First-principles data

AlB2-type vanadium diboride (P6/mmm) by DFT (r2SCAN) → energy of formation -0.8 eV/atom; vs measured: formation enthalpy -48.7 kcal/mol, or -0.704 eV/atom (298 K)
Ir(111) on La2SiO5(100) (X1 oxyorthosilicate structure) by r2SCAN+rVV10 (remark: this method failed a lab check: a work of adhesion's change between two substrates) → work of separation 1.05 J/m², work of adhesion (at most twice the metal's surface energy) 1.05 J/m², contact angle 130 degrees
film of fcc Cu(111) on tetragonal Zr3GeO8(103), fit 2 by r2SCAN+rVV10 → shortest distance across 2.05 Å, interface dipole -0.522 eV
1L-MoTe2/1L-WTe2 by HSE06 with r2SCAN's spin-orbit shift → theoretical lower sheet's gap 1.14 eV, theoretical upper sheet's gap 1.37 eV
F-43m LiZnP(110) on Fd-3m Si(100), fit 4 by r2SCAN+rVV10 → work of separation 1.49 J/m², shortest distance across 2.29 Å, interface dipole -1.07 eV
film of NaCl-type TbTe(100) on cubic ScAl3(100) by r2SCAN+rVV10 → work of separation 1.21 J/m², shortest distance across 2.92 Å, contact potential -1.05 eV
Fm-3m Pt(100) on Fd-3m YPt2(100), fit 2 by r2SCAN+rVV10 → work of separation 4.27 J/m², shortest distance across 2.76 Å, contact potential 1.42 eV
film of hexagonal MoSe2(0001) on hexagonal BN(0001) by r2SCAN+rVV10 → work of separation 0.349 J/m², shortest distance across 3.48 Å, interface dipole 0.236 eV
1L-MoTe2/1L-ZrSSe by r2SCAN+rVV10 with HSE06 band edges (remark: unreliable, as it has next to no gap; this method failed a lab check: barrier for holes) → hole barrier from the lower sheet into the upper -1.10 eV
HfN(100)/SnO monolayer junction by r2SCAN+rVV10 with HSE06 band edges (remark: this method failed a lab check: a barrier's change between two contacts, against spectra) → electron barrier 1.33 eV, hole barrier 2.65 eV
film of cubic ScPt(110) on hexagonal AlN(10-10) by r2SCAN+rVV10 (remark: this method failed a lab check: work of separation) → work of separation 2.04 J/m²
tetragonal YPO4(100)/trigonal La2O3(0001) junction, fit 2 by r2SCAN+rVV10 with HSE06 band edges → valence offset (film less substrate) -1.44 eV, conduction offset (film less substrate) 1.16 eV
a-ZrO2/MoPd interface by r2SCAN with HSE06 band edges (remark: a learned potential made the glass; doubtful) → hole barrier 3.53 eV
film of tetragonal Nb3B2(110) on cubic TaN(100) by r2SCAN+rVV10 → work of separation 4.00 J/m², shortest distance across 2.17 Å, contact potential 1.75 eV
film of α2-Ti3Al(0001) on rhombohedral Bi2Te2Se(0001) by r2SCAN+rVV10 (remark: this method failed a lab check: work of separation) → work of separation 1.85 J/m²
Sc5GaTe4 (R-3m) by r2SCAN+rVV10 → volume 25 Å³/atom